First-principles data

orthorhombic Ca₃ScNSb₂ (space group Immm) (+0.5% [010] uniaxial strain) was studied in GGA-PBEsol, where its calculated band gap equals 0.00 eV.